According to r2SCAN meta-GGA, rhombohedral CaPd$_{9}$Sc$_{2}$ (space group R$\bar{3}$m) has a spectral extent of optical hyperbolicity of 0.00 eV and an average interband ε₂ between 800 and 2500 nm of 44.
According to r2SCAN meta-GGA, YZrCu (space group Cmcm) has a spectral extent of optical hyperbolicity of 0.00 eV and an average interband ε₂ between 800 and 2500 nm of 44.
According to r2SCAN meta-GGA, rhombohedral Ag$_{8}$In$_{3}$Sr (space group R3m) has a spectral extent of optical hyperbolicity of 0.00 eV and an average interband ε₂ between 800 and 2500 nm of 46.
According to r2SCAN meta-GGA, tetragonal AgPd$_{4}$Sc$_{5}$ (space group P4/mmm) has a spectral extent of optical hyperbolicity of 0.00 eV and an average interband ε₂ between 800 and 2500 nm of 12.
According to r2SCAN meta-GGA, Y3Mg3Cu2Au (space group P-62m) has a spectral extent of optical hyperbolicity of 0.00 eV and an average interband ε₂ between 800 and 2500 nm of 36.
According to r2SCAN meta-GGA, SrAu (space group P21/m) has a spectral extent of optical hyperbolicity of 0.00 eV and an average interband ε₂ between 800 and 2500 nm of 31.
According to r2SCAN meta-GGA, monoclinic CoCuLa$_{4}$ (space group P2$_{1}$/m) has a spectral extent of optical hyperbolicity of 0.00 eV and an average interband ε₂ between 800 and 2500 nm of 49.
According to r2SCAN meta-GGA, monoclinic Ag$_{2}$Ga$_{2}$MgZn$_{2}$ (space group C2/m) has a spectral extent of optical hyperbolicity of 0.00 eV and an average interband ε₂ between 800 and 2500 nm of 58.